{"compound": "a-InGaZnO (In:Ga:Zn = 1:1:4)", "system": "Zn atom (bonded to 4 O; 2.63 Å from the defect) at interstitial H (charge -1; as H on metal; nearest metals Zn at 1.7 Å, Zn at 1.8 Å, Zn at 2.4 Å, Zn at 2.6 Å and Zn at 2.6 Å)", "method": "LAK on r²SCAN geometries", "remark": "such values missed their lab check; a learned potential made the glass; usually not the lowest form at this charge", "zinc-67 quadrupolar coupling C_Q [MHz]": -15.2}
{"compound": "amorphous Ga-Zn oxide (Ga:Zn = 1:2)", "system": "Zn atom (bonded to 3 O; to 4 O without the defect; 2.80 Å from the defect) at an O vacancy holding two H (charge +2; as one H on metal and a hydroxyl; the missing O was bonded to 1 Ga and 3 Zn; nearest metals Ga at 1.9 Å, Zn at 1.9 Å, Zn at 2.1 Å, Zn at 2.8 Å and Zn at 3.3 Å)", "method": "LAK on r²SCAN geometries", "remark": "such values missed their lab check; a learned potential made the glass; the sign means little, as η is near 1", "zinc-67 quadrupolar coupling C_Q [MHz]": 43.2}
{"compound": "a-InGaZnO (In:Ga:Zn = 10:1:1)", "system": "Zn atom (bonded to 4 O at 1.91 to 2.06 Å), defect-free, melt-quenched sample 3", "method": "HSE06 on r²SCAN geometries", "remark": "such values missed their lab check; a learned potential made the glass; the sign means little, as η is near 1", "zinc-67 quadrupolar coupling C_Q [MHz]": -19.6}
{"compound": "amorphous In-Ga-Zn oxide (In:Ga:Zn = 2:3:1)", "system": "Zn atom (bonded to 5 O; to 4 O without the defect; 3.55 Å from the defect) at interstitial H (charge +1; as a hydroxyl; nearest metals Ga at 2.4 Å, In at 2.6 Å, In at 2.9 Å, Zn at 3.0 Å and Ga at 3.1 Å)", "method": "LAK on r²SCAN geometries", "remark": "such values missed their lab check; a learned potential made the glass; includes a lasting rearrangement of the glass", "zinc-67 quadrupolar coupling C_Q [MHz]": 17.9}
{"compound": "amorphous InGaZnO4", "system": "Zn atom (bonded to 5 O; to 4 O without the defect; 3.83 Å from the defect) at an O vacancy holding two H (charge 0; as two H on metals; the missing O was bonded to 3 In and 1 Zn; nearest metals In at 2.1 Å, In at 2.3 Å, Zn at 2.3 Å, In at 2.4 Å and Zn at 2.9 Å)", "method": "HSE06 on r²SCAN geometries", "remark": "such values missed their lab check; a learned potential made the glass; includes a lasting rearrangement of the glass", "zinc-67 quadrupolar coupling C_Q [MHz]": -23.9}
{"compound": "amorphous In-Zn oxide (In:Zn = 1:5)", "system": "Zn atom (bonded to 4 O; to 5 O without the defect; 2.65 Å from the defect) at interstitial H (charge -1; as a hydroxyl; nearest metals Zn at 2.4 Å, Zn at 2.5 Å, Zn at 2.5 Å, Zn at 2.6 Å and Zn at 2.7 Å)", "method": "HSE06 on r²SCAN geometries", "remark": "such values missed their lab check; a learned potential made the glass; metals trap two of the electrons, and in HSE06 such forms are almost never as stable as charge +1; includes a lasting rearrangement of the glass", "zinc-67 quadrupolar coupling C_Q [MHz]": 17.1}
{"compound": "amorphous In-Ga-Zn oxide (In:Ga:Zn = 1:2:1)", "system": "Zn atom (bonded to 4 O; 3.86 Å from the defect) at an O vacancy holding one H (charge +1; as H on metal; the missing O was bonded to 1 In and 2 Ga; nearest metals Ga at 1.8 Å, In at 1.9 Å, Ga at 2.2 Å, Ga at 3.6 Å and Ga at 3.7 Å)", "method": "HSE06 on r²SCAN geometries", "remark": "such values missed their lab check; a learned potential made the glass; includes a lasting rearrangement of the glass", "zinc-67 quadrupolar coupling C_Q [MHz]": 37.1}
{"compound": "amorphous In-Ga-Zn oxide (In:Ga:Zn = 2:1:3)", "system": "Zn atom (bonded to 4 O; to 5 O without the defect; 2.25 Å from the defect) at interstitial H (charge +1; as a hydroxyl; nearest metals Zn at 2.3 Å, Zn at 2.3 Å, Zn at 2.7 Å, Zn at 2.7 Å and Ga at 2.8 Å)", "method": "HSE06 on r²SCAN geometries", "remark": "such values missed their lab check; a learned potential made the glass", "zinc-67 quadrupolar coupling C_Q [MHz]": 18.1}